Calculated properties

Compound & Symmetry & System & Method & Remark & Result \\
\hline
tetragonal In$_2$Pd$_4$Ca & P4$_2$/mnm & (100) surface, 11.7 Å film & TASK & - & theoretical band gap 0.0 eV \\
rhombohedral W$_4$Ti$_3$ & R$\bar{3}$m & - & EAM (force field) & - & lowest optical phonon at the zone centre (negative if imaginary) 125.1 cm⁻¹ \\
trigonal Sn$_4$TeS$_7$ & P3m1 & - & LDA & doubtful: it includes the strain energy of another functional's geometry & formation energy -0.4 eV per atom \\
triclinic MoNb$_2$TaAs$_4$ & P1 & - & GGA-PBEsol & - & formation energy -0.6 eV per atom \\
monoclinic In$_2$CaSr$_2$As$_4$ & C2/m & - & GGA-PBEsol & - & energy of mixing from Sr3In2As4 and Ca3In2As4 in the C2/m structure -6.604 meV/atom \\
hexagonal Sn$_2$CuCo & P$\bar{6}$m2 & neutral Sn vacancy defect (next to 6 Co), 32-atom cell & r2SCAN-L & - & density of states within about 0.4 eV of the Fermi level 0.734 states/eV per atom \\
monoclinic CdSr$_2$TeO$_6$ & C2/m & (010) surface, 11.5 Å film & mBEEF & doubtful: it includes the strain energy of another functional's geometry & surface energy 1.0 J/m² \\
Mo3S5Te & - & neutral Mo vacancy (next to 6 S) in a sheet, 27-atom cell, from the pure elements & MS0 & doubtful: it includes the strain energy of another functional's geometry & formation energy 7.1 eV \\